First-principles data

We ran DFT (r2SCAN) on Hf5ZrN6 (C2/m) and found that its occupation n_5d per Hf atom is 2.4, its centre of gravity of the occupied Hf 5d states with respect to the Fermi energy is -4.82 eV, its occupation n_4d per Zr atom is 2.6, its centre of gravity of the occupied Zr 4d states with respect to the Fermi energy is -4.07 eV, its occupation n_2p per N atom is 4.1 and its centre of gravity of the occupied N 2p states with respect to the Fermi energy is -5.86 eV.
We ran DFT (r2SCAN) on Cu5AuGe2 (I4/mmm) and found that its occupation n_4p per Ge atom is 3.3 and its centre of gravity of the occupied Ge 4p states with respect to the Fermi energy is -4.21 eV.
We ran DFT (r2SCAN) on tetragonal Ta<sub>2</sub>VB<sub>2</sub> (P4/mbm) and found that its occupation n_5d per Ta atom is 3.9, its centre of gravity of the occupied Ta 5d states with respect to the Fermi energy is -2.84 eV, its occupation n_3d per V atom is 3.9, its centre of gravity of the occupied V 3d states with respect to the Fermi energy is -1.60 eV, its occupation n_2p per B atom is 2.6 and its centre of gravity of the occupied B 2p states with respect to the Fermi energy is -3.67 eV.
We ran DFT (r2SCAN) on monoclinic Sc<sub>8</sub>C<sub>3</sub>As<sub>2</sub> (C2/m) and found that its occupation n_4p per As atom is 4.2 and its centre of gravity of the occupied As 4p states with respect to the Fermi energy is -3.21 eV.
We ran DFT (r2SCAN) on Eu2TiSbO7 (Ima2) and found that its occupation n_5s per Sb atom is 0.7, its centre of gravity of the occupied Sb 5s states with respect to the Fermi energy is -10.80 eV, its occupation n_5p per Sb atom is 1.1, its centre of gravity of the occupied Sb 5p states with respect to the Fermi energy is -7.54 eV, its occupation n_2p per O atom is 4.9 and its centre of gravity of the occupied O 2p states with respect to the Fermi energy is -4.94 eV.
We ran DFT (r2SCAN) on monoclinic La<sub>2</sub>Zn<sub>2</sub>Ga (C2/m) and found that its occupation n_5d per La atom is 2.5, its centre of gravity of the occupied La 5d states with respect to the Fermi energy is -1.70 eV, its occupation n_4f per La atom is 0.2, its centre of gravity of the occupied La 4f states with respect to the Fermi energy is -1.06 eV, its occupation n_3d per Zn atom is 9.9 and its centre of gravity of the occupied Zn 3d states with respect to the Fermi energy is -7.23 eV.
When L12 FePt3 (Pm-3m) is calculated with DFT (r2SCAN), the occupation n_3d per Fe atom is 6.3, the centre of gravity of the occupied Fe 3d states with respect to the Fermi energy is -4.21 eV, the occupation n_5d per Pt atom is 9.0 and the centre of gravity of the occupied Pt 5d states with respect to the Fermi energy is -3.67 eV.
When YbGeTe3 (P-31m) is calculated with r2SCAN+rVV10, the occupation n_5d per Yb atom is 1.9, the occupation n_4f per Yb atom is 13.5, the centre of gravity of the occupied Yb 4f states with respect to the Fermi energy is -1.14 eV, the occupation n_4s per Ge atom is 1.4, the centre of gravity of the occupied Ge 4s states with respect to the Fermi energy is -8.74 eV and the occupation n_4p per Ge atom is 2.5.
When cubic MgZrRhIr (F-43m) is calculated with DFT (r2SCAN), the occupation n_4d per Zr atom is 3.0, the centre of gravity of the occupied Zr 4d states with respect to the Fermi energy is -3.26 eV, the occupation n_4d per Rh atom is 8.5, the centre of gravity of the occupied Rh 4d states with respect to the Fermi energy is -2.93 eV, the occupation n_5d per Ir atom is 8.2 and the centre of gravity of the occupied Ir 5d states with respect to the Fermi energy is -3.09 eV.
We ran DFT (r2SCAN) on NaYbP2O7 (P21/c) and found that its occupation n_5d per Yb atom is 1.1, its occupied Yb 5d band center relative to the valence band maximum is -3.63 eV, its occupation n_4f per Yb atom is 13, its occupied Yb 4f band center relative to the valence band maximum is -1.19 eV, its occupation n_3p per P atom is 1.1 and its occupied P 3p band center relative to the valence band maximum is -5.26 eV.
We ran DFT (r2SCAN) on Sc2FeGeSi (C2/m) and found that its occupation n_3d per Sc atom is 1.9, its centre of gravity of the occupied Sc 3d states with respect to the Fermi energy is -1.93 eV, its occupation n_3d per Fe atom is 6.9, its centre of gravity of the occupied Fe 3d states with respect to the Fermi energy is -2.37 eV, its occupation n_4s per Ge atom is 1.4 and its centre of gravity of the occupied Ge 4s states with respect to the Fermi energy is -9.32 eV.
When tetragonal PbTe<sub>3</sub> (I4/mmm) is calculated with r2SCAN+rVV10, the occupation n_6s per Pb atom is 1.9, the centre of gravity of the occupied Pb 6s states with respect to the Fermi energy is -7.99 eV, the occupation n_6p per Pb atom is 1.9, the occupation n_5s per Te atom is 1.9, the centre of gravity of the occupied Te 5s states with respect to the Fermi energy is -11.39 eV and the occupation n_5p per Te atom is 4.1.
When rhombohedral Mn<sub>3</sub>CrSe<sub>6</sub> (R3) is calculated with DFT (r2SCAN), the occupation n_3d per Mn atom is 5.3, the centre of gravity of the occupied Mn 3d states with respect to the Fermi energy is -3.65 eV, the occupation n_3d per Cr atom is 4.7, the centre of gravity of the occupied Cr 3d states with respect to the Fermi energy is -2.46 eV, the occupation n_4p per Se atom is 4.7 and the centre of gravity of the occupied Se 4p states with respect to the Fermi energy is -3.21 eV.
We ran r2SCAN+rVV10 on OsO2F3 (P21/c) and found that its occupation n_5d per Os atom is 4.7, its occupied Os 5d band center relative to the valence band maximum is -6.55 eV, its occupation n_2p per O atom is 4.4, its occupied O 2p band center relative to the valence band maximum is -4.42 eV, its occupation n_2p per F atom is 5.5 and its occupied F 2p band center relative to the valence band maximum is -4.56 eV.
We ran DFT (r2SCAN) on tetragonal LaGdCu<sub>2</sub>O<sub>2</sub>Se<sub>2</sub> (P4mm) and found that its occupation n_4p per Se atom is 4.8 and its occupied Se 4p band center relative to the valence band maximum is -3.66 eV.
When trigonal Pd<sub>2</sub>AuSn<sub>2</sub> (P3m1) is calculated with DFT (r2SCAN), the occupation n_5p per Sn atom is 2.6 and the centre of gravity of the occupied Sn 5p states with respect to the Fermi energy is -3.64 eV.
We ran DFT (r2SCAN) on tetragonal Ni<sub>14</sub>AlGe (P4/mmm) and found that its occupation n_4p per Ge atom is 3.1 and its centre of gravity of the occupied Ge 4p states with respect to the Fermi energy is -5.05 eV.
We ran DFT (r2SCAN) on monoclinic Mo<sub>2</sub>Mn<sub>4</sub>Zn<sub>3</sub>C<sub>3</sub> (C2/c) and found that its occupation n_4d per Mo atom is 5.4, its centre of gravity of the occupied Mo 4d states with respect to the Fermi energy is -3.27 eV, its occupation n_3d per Mn atom is 5.6, its centre of gravity of the occupied Mn 3d states with respect to the Fermi energy is -2.73 eV, its occupation n_3d per Zn atom is 10 and its centre of gravity of the occupied Zn 3d states with respect to the Fermi energy is -7.32 eV.
When Cs3AsO3 (P213) is calculated with r2SCAN+rVV10, the occupation n_5p per Cs atom is 5.9, the occupied Cs 5p band center relative to the valence band maximum is -8.15 eV, the occupation n_4s per As atom is 1.1, the occupied As 4s band center relative to the valence band maximum is -7.08 eV, the occupation n_4p per As atom is 1.9 and the occupied As 4p band center relative to the valence band maximum is -3.32 eV.
When tetragonal LaCoNiAs<sub>2</sub> (P4/nmm) is calculated with DFT (r2SCAN), the occupation n_5d per La atom is 2.3, the occupation n_4f per La atom is 0.2, the centre of gravity of the occupied La 4f states with respect to the Fermi energy is -1.83 eV, the occupation n_3d per Co atom is 7.9, the centre of gravity of the occupied Co 3d states with respect to the Fermi energy is -1.66 eV and the occupation n_3d per Ni atom is 8.8.
We ran DFT (r2SCAN) on orthorhombic Sr<sub>3</sub>Rh<sub>4</sub>Sb<sub>4</sub> (Immm) and found that its occupation n_4d per Rh atom is 8.6, its centre of gravity of the occupied Rh 4d states with respect to the Fermi energy is -2.27 eV, its occupation n_5s per Sb atom is 1.6, its centre of gravity of the occupied Sb 5s states with respect to the Fermi energy is -9.96 eV, its occupation n_5p per Sb atom is 3.7 and its centre of gravity of the occupied Sb 5p states with respect to the Fermi energy is -3.33 eV.
We ran DFT (r2SCAN) on cubic Ba<sub>2</sub>PrSbO<sub>6</sub> (Fm-3m) and found that its occupation n_5p per Sb atom is 1.1, its occupied Sb 5p band center relative to the valence band maximum is -3.80 eV, its occupation n_2p per O atom is 5.1 and its occupied O 2p band center relative to the valence band maximum is -1.55 eV.
When tetragonal CaNiIrGa<sub>2</sub> (I-4m2) is calculated with DFT (r2SCAN), the occupation n_4p per Ga atom is 2.5 and the centre of gravity of the occupied Ga 4p states with respect to the Fermi energy is -3.01 eV.
We ran r2SCAN+rVV10 on tetragonal Ba<sub>4</sub>In<sub>2</sub>Te<sub>2</sub>S<sub>5</sub> (P4/mbm) and found that its occupation n_5p per Ba atom is 6.0, its occupied Ba 5p band center relative to the valence band maximum is -12.24 eV, its occupation n_5s per In atom is 1.0, its occupied In 5s band center relative to the valence band maximum is -6.02 eV, its occupation n_5p per In atom is 1.7 and its occupation n_5s per Te atom is 1.8.